DFT results

Compound; Symmetry; System; Method; Remark; Result
AgPt5; C2/m; -; DFT-r2SCAN; -; volume 15.5 Å^3/atom
Cu₂HgSSe₃Ti; Cm; +3% shear strain between [001] and [010]; DFT-r2SCAN; -; "average nearest-neighbor distance ⟨dNN⟩ 2.369 Å; shortest S–neighbor distance in the first coordination shell 2.261 Å; first-shell S bond distance (max.) 2.605 Å"
ClSbTe; C2/m; -; HSE03; -; theoretical direct band gap 1.466 eV
FeMn3B2; Fmm2; -; DFT-HSE06; -; theoretical Eg 0.00 eV
HgPbSSe; P3m1; -; TM; doubtful; electron effective mass m* 0.18 m_e
YAlWO6; P312; -; HSE06+BSE; -; "binding energy E_bind of the lowest momentum-direct exciton 0.998 eV; lowest optically allowed excitonic transition energy 3.803 eV; refractive index at λ = 589 nm from the Bethe–Salpeter equation 2.212"
IrO₄Pd; Cmmm; +2.25% biaxial strain in the (001) plane; LDA+SOC; -; "DOS within ~0.2 eV of EF 0.817 states/eV per atom; largest on-site spin moment 0.000 Bohr magnetons"
ordered AgAlS₁.₅Se₀.₅; C2; -; PBEsol+SOC; doubtful: it includes the strain energy of another functional's geometry; formation energy from the elements -0.70 eV per atom
AuCu3Zn4; P4/mmm; +3% shear strain between [100] and [001]; PET-OMat-S (machine-learned potential); -; min. optical phonon freq. at Γ (imag. as negative) 72.64 cm-1
CrNa₂S₄Ti; P2/m; -; r²SCAN+SOC; -; "DOS within ~0.2 eV of EF 0.358 states/eV per atom; largest on-site spin moment 3.194 Bohr magnetons; maximum absolute local orbital moment 0.019 Bohr magnetons"
Ga₂InP₃; I4̄m2; -2.4% biaxial strain in the (001) plane; MS1; -; theoretical direct band gap 1.715 eV
ordered Mg₀.₅Cd₀.₅S; R3m; -; DFT-r2SCAN; -; structural energy difference relative to the P4̄m2 form 3.63 meV atom⁻¹
ordered In₀.₆Al₀.₄P₀.₆As₀.₄; Imm2; +2% biaxial strain in the (001) plane; DFT-HSE06; -; volume 24.9 Å^3/atom
Zr2CuAs4; P-4m2; -1.5% biaxial strain in the (001) plane; DFT-r2SCAN; -; "DOS within ~0.2 eV of EF 0.204 states/eV per atom; strain energy Es 5.011 meV atom⁻¹; half-trace of the in-plane stress tensor (compression negative) -2.870 GPa"
PdRuV₆; Pm3̄; -; DFT-PBEsol; -; volume 13.2 Å^3/atom
Ga6AlP3As4; R3m; -; DFT-r2SCAN; without LO-TO splitting; top zone-centre optical mode 391 cm-1